Computed values

According to r²SCAN+rVV10, the cesium cerium yttrium sulfide Cs3Ce3YS8 [R-3m] has an enthalpy of formation of -2.13 eV/atom.

At the r²SCAN + spin-orbit coupling level, LaGeN2 [C2/c] shows an Eg (r2SCAN+SOC) of 1.67 eV.

According to r2SCAN, the Ca-Ni-Sn compound Ca2NiSn2 [Pmmn] has an occupation n_3d per Ni atom of 9.0, a Ni 3d-band center vs. EF (occupied states) of -1.57 eV, an occupation n_5s per Sn atom of 1.6, a Sn 5s-band center vs. EF (occupied states) of -7.30 eV, an occupation n_5p per Sn atom of 3.6 and a Sn 5p-band center vs. EF (occupied states) of -2.14 eV.

According to HSE06, ZrCoSiH [P4/nmm] has a calculated VBM–CBM gap of 0.00 eV.

According to r2SCAN, SrAgAuIn [R3m] has an occupation n_5p per In atom of 2.9 and an In 5p-band center vs. EF (occupied states) of -2.46 eV.

At the r2SCAN level, the Y-Sc-Zn compound YSc3Zn4 [P4/mmm] shows an average volume of yttrium atoms by Bader partitioning of 16.6 Å3, an average volume of scandium atoms by Bader partitioning of 12.6 Å3 and an average volume of zinc atoms by Bader partitioning of 25.4 Å3.

According to r2SCAN, the Sr-Pd-Zn-Sn compound Sr2Pd3ZnSn4 [P-4m2] has an Im ε_inter at ħω = 0.5 eV of 48, an Im ε_inter at ħω = 0.75 eV of 34, an Im ε_inter at ħω = 1 eV of 28, an Im ε_inter at ħω = 1.25 eV of 20, an Im ε_inter at ħω = 1.5 eV of 16 and an Im ε_inter at ħω = 2 eV of 11.

According to r²SCAN+rVV10, AgSb4Se7 [P-3m1] has an incompressibility of 39 GPa.